Calculated properties

When gaseous SeHCl (name: chlorohydridoselenium) is calculated with G0W0@ωB97X-D3(BJ)//ωB97X-D3(BJ) (remark: not checked against measurements), the binding energy of occupied level 6 (counted from the highest, with levels of like energy grouped) is 22.2 eV and the binding energy of occupied level 7 (counted from the highest, with levels of like energy grouped) is 26.3 eV.